First-principles data

compound  symmetry  case  functional  result
CrW2Se4S2  #7  -  r2SCAN+rVV10  fractional change in magnetic moment per fractional change in volume 0.52; bulk modulus (K) 38.6 GPa
CsBSe3  #14  -  r2SCAN+rVV10  stiffness coefficient c46 -0.2 GPa
Rb3VO3Se  P21/m  -  HSE06 hybrid DFT  calculated band gap 3.99 eV
ordered YTe0.8S0.2  #139  -  r2SCAN+rVV10  absorption cross section per unit volume of a small sphere in water from 400 to 700 nm 23 μm²/μm³; absorption cross section per unit volume of a small sphere in water from 700 to 1350 nm 12 μm²/μm³
Cu6NbWTe8  #115  -  HSE06 hybrid DFT  maximum magnitude of the atomic-sphere moment μ(W) 0.58 μB
LaCuSn3  #65  Sn-119 Moessbauer spectrometry  r2SCAN meta-GGA  site-averaged isomer shift δIS (CaSnO3 or SnO2 reference) 1.98 mm/s
Sr2Cr2O7  #2  -  r2SCAN+U  mh at 9° to [100] 7.5 m_0; mh* (10° from b*) 18 m_0; hole eff. mass (5° from ab-plane normal) 35 m_0
BaAgF4  #15  -  r2SCAN meta-GGA  bulk modulus 31 GPa